First-principles data

With r²SCAN, we obtain for Ca5Ag (Pnma) an electrons per atom (filled shells, Ag 4d) of 9.9 and a band centre from the Fermi level (filled shells, Ag 4d) of -5.18 eV.
Calculations on ordered SrAg₂In₀.₅Al₁.₅ (#115) with r²SCAN yield a nearest neighbours (Ag–Al) of 2.62 Å, a nearest neighbours (Ag–In) of 2.78 Å and a nearest neighbours (Sr–Ag) of 3.43 Å.
With r2SCAN shifted to the HSE06 gap, we obtain for CsRb₃K₂F₆ (#12) an onset of direct absorption at 1 per μm of 7.75 eV, a calculated onset above band gap of 0.17 eV, an onset of direct absorption at 10 per μm of 8.71 eV, a direct absorption at 589 nm of 0.00 per μm and an efficiency of an ideal solar cell 0.5 μm thick by direct absorption of 0.0 %.
With r²SCAN, we obtain for Pd₇Se₂ (#14) a plasma frequency of 2.36 eV, a rms Fermi velocity of 2.68 ×10⁵ m/s, a resistivity times mean free path of 25.5 ×10⁻¹⁶ Ω m², a lowest plasma frequency of 2.21 eV, a highest plasma frequency of 2.47 eV and a resistivity times mean free path along best axis of 23.9 ×10⁻¹⁶ Ω m².